crystal	space group	case	theory	remark	result
AlB2-type scandium diboride	P6/mmm, hexagonal	(11-20) surface, 6.3 Å thin film	PBE	doubtful	density of states within about 0.2 eV of the Fermi level 0.587 states/eV per atom
Ni2Si (dinickel silicide)	Pnma, orthorhombic	(100) surface, 7.4 Å thin film	PBE	-	density of states within about 0.2 eV of the Fermi level 0.645 states/eV per atom
tetrataenite (NiFe)	-	(110) surface, 7.0 Å thin film	PBEsol	-	density of states within about 0.2 eV of the Fermi level 1.027 states/eV per atom; spin polarisation near the Fermi level -71.14 %; largest spin moment on one atom 2.891 μB
TaNbC2	R-3m	(10-10) surface, 3.6 Å film	r2SCAN	-	density of states within about 0.2 eV of the Fermi level 0.452 states/eV per atom
MnTiSb2	P-3m1, trigonal	(11-20) surface, 8.0 Å thin film	PBE	-	density of states within about 0.2 eV of the Fermi level 0.711 states/eV per atom; spin polarisation near the Fermi level 7.56 %; largest spin moment on one atom 3.698 μB
Ti2CN	R-3m, rhombohedral	-	PBEsol	-	density of states within about 0.2 eV of the Fermi level 0.323 states/eV per atom; mean Fermi velocity 6.140 10⁵ m/s
face-centered cubic ruthenium metal	-	(111) surface, 6.5 Å thin film	PBEsol	-	density of states within about 0.2 eV of the Fermi level 0.953 states/eV per atom
CuSn4	Ccce, orthorhombic	(110) surface, 5.7 Å thin film	PBE	doubtful	density of states within about 0.2 eV of the Fermi level 0.412 states/eV per atom
MnP-type nickel monogermanide	-	(100) surface, 5.4 Å thin film	PBEsol	-	density of states within about 0.2 eV of the Fermi level 0.684 states/eV per atom
RhCo4	I4/m, tetragonal	-	PBEsol	doubtful	density of states within about 0.2 eV of the Fermi level 1.294 states/eV per atom; spin polarisation near the Fermi level -52.05 %
ordered CuS0.5Te0.5	P4mm, tetragonal	two-dimensional structure, 4-layer slab	r2SCAN	-	density of states within about 0.2 eV of the Fermi level 0.594 states/eV per atom
WC-type molybdenum mononitride	-	(11-20) surface, 10.0 Å thin film	PBEsol	-	density of states within about 0.2 eV of the Fermi level 0.548 states/eV per atom
ZrSi (zirconium monosilicide)	-	film with its surfaces parallel to the (010) planes, around 8 Å in thickness	WC	-	density of states within about 0.2 eV of the Fermi level 0.469 states/eV per atom
NiCuAl2	Imm2, orthorhombic	(100) surface, 5.5 Å thin film	PBEsol	doubtful	density of states within about 0.2 eV of the Fermi level 0.293 states/eV per atom
rock-salt MnO	Fm-3m	(110) surface, 4.7 Å film	PBE	not the ground state	density of states within about 0.2 eV of the Fermi level 0.600 states/eV per atom; spin polarisation near the Fermi level 44.88 %; largest spin moment on one atom 4.298 μB
VAlBi	P3112, trigonal	(0001) surface, 7.2 Å thin film	PBE	-	density of states within about 0.2 eV of the Fermi level 0.838 states/eV per atom; spin polarisation near the Fermi level 61.96 %; largest spin moment on one atom 2.351 μB
Co (cobalt metal)	Fm-3m, cubic	(001) surface, 15.8 Å thin film	WC	-	density of states within about 0.2 eV of the Fermi level 1.195 states/eV per atom; spin polarisation near the Fermi level -74.59 %; largest spin moment on one atom 1.846 μB
Ti2CuAl	Pmmm, orthorhombic	-	LDA	-	density of states within about 0.2 eV of the Fermi level 0.999 states/eV per atom; mean Fermi velocity 3.056 10⁵ m/s
bcc elemental iron	Im-3m, cubic	(110) surface, 3.9 Å thin film	PBE	-	density of states within about 0.2 eV of the Fermi level 1.145 states/eV per atom; spin polarisation near the Fermi level -40.48 %; largest spin moment on one atom 2.528 μB
TiSn2Se6	C2/m, monoclinic	two-dimensional structure, 1 layer thick	LDA	-	density of states within about 0.2 eV of the Fermi level 0.261 states/eV per atom
LaRuSi3	I4mm, tetragonal	(100) surface, 8.5 Å thin film	PBE	-	density of states within about 0.2 eV of the Fermi level 0.462 states/eV per atom
YO (yttrium(II) oxide)	Fm-3m, cubic	(001) surface, 14.5 Å thin film	LDA	-	density of states within about 0.2 eV of the Fermi level 0.379 states/eV per atom
arsenolamprite (arsenic)	-	two-dimensional structure, 3-layer slab	PBE+D3(BJ)	-	density of states within about 0.2 eV of the Fermi level 0.070 states/eV per atom
MnP-type NiSi	Pnma	(001) surface, 5.6 Å film	PBE	-	density of states within about 0.2 eV of the Fermi level 0.657 states/eV per atom